Computed values

crystal & method & C-O distance in the transition state (breaking bond) [Å] & magnitude of the transition state's imaginary frequency (rigid slab) [cm-1] & net Bader charge on the adsorbate in the transition state [e] & zero-point correction to the forward barrier [eV] \\
\hline
O-transfer step from adsorbed CCCH(O)O to the Mo(321) surface, CCCH(O)O* → CCCHO* + O* & rev-vdW-DF2 & 1.75 & 378 & -2.61 & -0.04 \\
cyclo[C(C(C)(CH3))CHCHC(CO)CHCH](ads) → cyclo[C(C(C)(CH3))CHCHC(C)CHCH](ads) + O(ads) on Ru(10-11) & rev-vdW-DF2 & 2.10 & 339 & -1.80 & -0.06 \\
the reaction COH* → OH* + C* on Rh(111) & rev-vdW-DF2 & 2.10 & 205 & -0.61 & -0.05 \\